When a tetragonal Ni5Rh4(100) slab (space group I4/mmm, No. 139) is calculated with r²SCAN, the E_vac − E_F is 4.49 eV.
When the (010) surface of Bi2ZrO5 (space group Pnma) is calculated with r²SCAN, the surface energy is 0.58 J m⁻².